| Crystal | Symmetry | Case | Theory | Ionization potential [eV] |
|---|---|---|---|---|
| monoclinic LiMnF<sub>4</sub> | P2<sub>1</sub>/c, #14 | (0 1 0)-oriented surface, 9.3 Å thin film | LDA+U | 8.15 |
| Mg<sub>8</sub>SiSn<sub>3</sub> | - | (111) surface slab, about 12 Å thick, with mercury in place of the outermost magnesium | HISS+SOC | 4.14 |
| Ga2SnTe | I-42d | (110) surface, 13.1 Å film | WC | 4.45 |
| trigonal CsTiO<sub>6</sub>I | P312, #149 | (11-20)-oriented surface, 5.2 Å thin film | r2SCAN | 7.08 |
| CsLiCu2Br4 | I222 | (100) surface, 9.8 Å film | HISS+SOC | 7.15 |
| potassium permanganate | - | (001) surface slab, slab thickness of about 11 Å | HISS | 9.33 |
| tetragonal BeCu<sub>2</sub>I<sub>4</sub> | I-42m, #121 | (1 0 1)-oriented surface, 10.5 Å thin film | SG4 | 5.19 |
| tetragonal LiMgBN<sub>2</sub> | I-4m2, #119 | (1 0 0)-oriented surface, 3.8 Å thin film | HSE06 | 5.44 |